Computed values

amorphous indium gallium zinc oxide with an atomic ratio of In:Ga:Zn = 10:1:1, O atom (bonded to 4 In; 3.11 Å from the defect) at an O vacancy holding one H (charge +1; as H on metal; the missing O was bonded to 1 In, 1 Ga and 1 Zn; nearest metals Ga at 1.8 Å, Zn at 2.0 Å, In at 2.2 Å, In at 3.3 Å and In at 3.7 Å); HSE06 on r²SCAN geometries (remark: such values missed their lab check; a learned potential made the glass; the structure isn't a minimum in HSE06); ¹⁷O quadrupole coupling constant (C_Q): -1.71 MHz